DFT results

formula & space group & system & functional & ionization energy [eV] \\
\hline
monoclinic arsenic triselenide & P2$_1$/c, no. 14 & sheet, 1L nanosheet & PBE+D3 & 5.15 \\